First-principles data

N_O near the a-SiO2/a-InGaZnO4 interface, site in the amorphous SiO2 film, 0.3 Å off interface 1, bonds to 1 indium, 1 silicon and 1 zinc | TASK (remark: one site in one model; includes a wider rearrangement of the stack; not converged with the cell's size; the same calculation in HSE06 missed its lab check) | spacing of the (q/q−1) and (q+1/q) charge transition levels, U_eff = ε(q/q−1) − ε(q+1/q), at q = +2 -0.64 eV | spacing of the (q/q−1) and (q+1/q) charge transition levels, U_eff = ε(q/q−1) − ε(q+1/q), at q = +1 -0.14 eV | spacing of the (q/q−1) and (q+1/q) charge transition levels, U_eff = ε(q/q−1) − ε(q+1/q), at q = 0 0.78 eV
amorphous In-Ga-Zn oxide (In:Ga:Zn = 1:3:2), O atom (bonded to 2 Ga and 2 Zn; 3.25 Å from the defect) at an O vacancy holding one H (charge -1; as H on metal; the missing O was bonded to 2 Ga and 2 Zn; nearest metals Ga at 1.8 Å, Zn at 2.2 Å, Ga at 2.4 Å, Zn at 3.3 Å and Ga at 3.6 Å) | r2SCAN (remark: not checked against measurements; a learned potential made the glass; metals trap two of the electrons, and in HSE06 such forms are almost never as stable as charge +1; without the cell's charged background, about 0.2 eV higher per unit of positive charge; with the core hole its sign may differ) | O 1s BE shift (initial state only) vs. mean O BE of the defect-free film 0.28 eV | change in the atom's initial-state O 1s binding energy on introducing the defect -0.13 eV
tetragonal NbP [I41md], freestanding 0.67 nm thick membrane with (100) surface orientation, made, 4-atomic-layer slab, ordered Cl adsorption on the top side at a coverage of 2.6 × 10¹⁴ atoms/cm², conduction along [001] at 300 K | RPBE on rescaled r2SCAN geometries (remark: not checked against measurements) | ballistic-limit G/W 1.97 G₀/nm | ballistic conductance per unit cross-sectional area 0.226 ×10¹⁵ S/m² | ballistic conductance per unit area normalised by its bulk value 8.59 | conductivity ratio σ/σ_bulk assuming equal, constant relaxation times 6.38 | ballistic conductance normalised by that of the bare film for the same transport direction 0.826
amorphous In-Ga oxide (In:Ga = 2:1), O atom (neighbours Ga at 1.85 Å (which has 4 O), In at 2.08 Å (5 O), In at 2.31 Å (5 O); 2.19 Å from the defect) at an O vacancy (charge +2; the missing O was bonded to 2 In and 2 Ga; nearest metals In at 2.1 Å, Ga at 2.2 Å, In at 2.2 Å, Ga at 2.5 Å and Ga at 3.7 Å) | HSE06 ΔSCF on r2SCAN geometries (remark: not checked against measurements; a learned potential made the glass; without the cell's charged background, about 0.2 eV higher per unit of positive charge) | O 1s core-level binding energy shift relative to the O average in the defect-free film 0.52 eV
dried amorphous SiO2, with strained, exposed Si and 1.4 free OH per nm², reaction O-H* + WF6 → O-WF5* + HF (first ligand exchange), computational cell spanning 1.45 nm^2 | transition-state theory on HSE06-D3(BJ)//r2SCAN+rVV10 (remark: r2SCAN+rVV10 missed its lab check on barriers; one patch of a glass that a learned potential made) | common logarithm of the reaction rate in s⁻¹ per open site under 1 Torr of reactant gas at 100 °C -3.8 | common logarithm of the reaction rate in s⁻¹ per open site under 1 Torr of reactant gas at 200 °C -2.8 | common logarithm of the reaction rate in s⁻¹ per open site under 1 Torr of reactant gas at 300 °C -2.2 | common logarithm of the reaction rate in s⁻¹ per open site under 1 Torr of reactant gas at 400 °C -1.7
fluorinated monoclinic HfO2(-111), with 18.3 F per nm², etch step *HfF4 + *O + HF(g) + HF(g) → *HfF4-F + *O-H + HF(g) (HF splitting its H-F bond over HfF4 and O, with a second HF as the proton's relay), at a site where one Hf atom starts bonded to O at 1.96, O at 1.98, O at 2.22, F at 2.01, F at 2.05, F at 2.14, F at 2.34 Å, 1.31 nm² cell | HSE06-D3(BJ)//r2SCAN+rVV10 (remark: not checked against measurements; the product is barely a minimum; the surface is metastable, as it has a lower form) | transition-state energy relative to the adsorbed products 0.03 eV
RuAl [Pm-3m], randomly placed Re atoms on Al sites, 2.8 per 100 lattice sites, or 6% of the Al sites, atoms at rest, averaged over directions | LDA + Kubo-Greenwood on PBEsol geometries | ρ_0 17.0 micro-ohm cm | residual electrical resistivity normalized by defect concentration 6.0 μΩ cm per % of sites
reaction Ru(Me-amd)2(CO)2* → Ru(Me-amd)(CO)2* + Me-amd* on Ru(0001) precovered with 4.4 C2H5 per nm², 1.59 nm² cell, Me-amd: N,N'-dimethylacetamidinate | harmonic transition-state theory on rev-vdW-DF2 (remark: this method missed its lab check on clean surfaces' barriers; the layer rearranges into a higher form than its reference, and a lower one may exist; the search may have missed a lower arrangement of the layer; DFT didn't follow the whole path; may be too fast, as any rise to the separated fragments isn't counted) | log10 of the rate constant of the forward reaction in s⁻¹ at 200 °C 9.5 | log10 of the rate constant of the forward reaction in s⁻¹ at 300 °C 10.2 | log10 of the rate constant of the forward reaction in s⁻¹ at 400 °C 10.7 | log10(reaction probability per collision from the gas) at 300 °C, site blocking by the layer ignored 0.0
breakdown of Ir(CH2CHCH2)(CO)3* into Ir(CO)3* and CH2CHCH2* on an Ir(211) surface carrying a preadsorbed H layer of 5.5 atoms per nm², periodic surface cell of 1.82 square nanometres | harmonic transition-state theory on r2SCAN+rVV10//rev-vdW-DF2 (remark: the same calculation in rev-vdW-DF2 missed its lab check on clean surfaces' barriers; the barrier may be far too high, as the path may not begin at the reactant's lowest pose; may be too fast, as any rise to the separated fragments isn't counted) | log10(reaction probability per collision from the gas) at 300 °C, site blocking by the layer ignored 0.0
amorphous oxide with a metal composition of In:Ga:Zn = 2:1:1, hydroxyl's H at interstitial H (charge -1; with two electrons trapped on metals) | HSE06 on r2SCAN geometries (remark: such values missed their lab check, which had only other elements; a learned potential made the glass; most sites may ionize in a larger cell; some sites aren't minima in HSE06; most sites include a lasting rearrangement of the glass; most sites are probably less stable than at charge +1) | avg. absolute ²H QCC (C_Q, 33 sites) 0.240 MHz | smallest absolute ²H quadrupole coupling constant C_Q among 33 sites 0.095 MHz | unsigned quadrupolar coupling C_Q of the ²H nucleus, greatest value among 33 sites 0.301 MHz | SD (1σ) of abs(C_Q) for ²H over 33 sites 0.049 MHz | ²H C_Q magnitude (mean of the 6 sites on O bonded to 2 In and 1 Zn) 0.255 MHz
rhombohedral Al2O3 [R-3c], (01-11) cleavage, corundum-type structure, a corrugated cut whose sides interlock by 0.44 Å, with O outermost on both sides | r2SCAN (remark: this cut was chosen for its relaxed work, and a flat one may break fewer bonds) | normal traction T_n at rigid opening δ = 1.4 Å 21.4 GPa | normal traction T_n at rigid opening δ = 1.9 Å 11.0 GPa | normal traction T_n at rigid opening δ = 2.6 Å 4.20 GPa | normal traction T_n at rigid opening δ = 3.6 Å 1.04 GPa
gaseous SnBrI3, name: bromotriiodotin | binary-encounter-Bethe (BEB) theory on G0W0 levels//ωB97X-D3(BJ) (remark: not checked against measurements) | Maxwellian EII rate coefficient at kT_e = 2 eV 1.1e-15 m³/s | Maxwellian EII rate coefficient at kT_e = 3 eV 8.5e-15 m³/s | Maxwellian EII rate coefficient at kT_e = 5 eV 4.9e-14 m³/s | Maxwellian EII rate coefficient at kT_e = 10 eV 2.2e-13 m³/s